First-principles data

PBEsol run on Ti₄AlN₃ (P6₃/mmc), (0001) in-plane biaxial strain of +2% finished: strain normal to the (0001) plane = -1.114 %
PBEsol run on hcp Co, (0001) in-plane biaxial strain of +1% finished: strain normal to the (0001) plane = -0.551 %
PBEsol run on Hf₂Nb₂CrN₅ (R3m), (0001) in-plane biaxial strain of -4.5% finished: strain normal to the (0001) plane = 4.553 %
PBE run on TaNb2C3 (P-3m1), +1.6% biaxial strain in the (0001) plane finished: strain normal to the (0001) plane = -1.140 %
r2SCAN+D3(BJ) run on In2SeS (P-6m2), -2% biaxial strain in the (0001) plane finished: strain normal to the (0001) plane = 1.389 %
PBEsol run on ScInGa2O6 (R3), +0.75% biaxial strain in the (0001) plane finished: strain normal to the (0001) plane = -0.676 %
r2SCAN+D3(BJ) run on In4Ga4SSe7 (P3m1), -1.5% biaxial strain in the (0001) plane finished: strain normal to the (0001) plane = 0.902 %
PBEsol run on Cd₂Zn₂S₃Se (P3m1), (0001) in-plane biaxial strain of +1.5% finished: strain normal to the (0001) plane = -1.114 %